{"formula": "CuAl2-type iron distannide", "xc": "HSE12s", "remark": "not the ground state", "electronic density of states near the Fermi level (within about 0.4 eV) [states/eV per atom]": 0.378, "spin polarisation near the Fermi level [%]": -6.30, "largest local spin magnetic moment μ_spin [μB]": 3.206, "experimental value": "ordered moment 1.64 μB (C16 (CuAl2 type), for Fe, 5 K)"}
{"formula": "monoclinic Sn₂GeTe₂Se₂", "sg": "C2/m", "xc": "DFT (r2SCAN)", "B0 [GPa]": 46}
{"formula": "tetragonal Hf₃Si₂", "sg": "P4/mbm", "case": "ruthenium-for-hafnium substitution (4-fold site), 1 out of 24", "xc": "hybrid DFT (HSE06)", "energy of substitution [eV]": 0.30}
{"formula": "L21 TiCo₂Al", "case": "platinum-for-titanium substitution, 1 out of 8", "xc": "MS0", "electronic density of states near the Fermi level (within about 0.4 eV) [states/eV per atom]": 0.343, "spin polarisation near the Fermi level [%]": 50.64, "net spin magnetization integrated over the cell [μB]": 10.2, "largest local spin magnetic moment μ_spin [μB]": 1.136}
{"formula": "monoclinic WTlOBr₄", "sg": "C2/m", "case": "neutral vacant oxygen site, cell size N_atoms = 28", "xc": "r²SCAN+rVV10", "avg. 1NN radial relaxation around the defect (+ outward, − inward) [Å]": 0.192, "largest displacement of a host atom [Å]": 0.356}
{"formula": "ScZn2", "sg": "P6/mmm", "case": "(11-20) surface, 6.4 Å film", "xc": "DFT (LDA)", "remark": "doubtful: it includes the strain energy of another functional's geometry", "γ_surf [J/m2]": 1.78}
{"formula": "BaMnFeAs2", "sg": "I-4m2", "case": "(100) surface, 7.9 Å film", "xc": "r²SCAN+rVV10", "theoretical bandgap [eV]": 0.00}
{"formula": "Li2BaSrBi2", "sg": "C2/m", "xc": "PET-OMat-S (machine-learned potential)", "volume [Å³/atom]": 31.9}